Simulation summary

At the r²SCAN+rVV10 level, PbGa2S2Se2 (Cccm) shows a formation enthalpy of -0.78 eV atom⁻¹.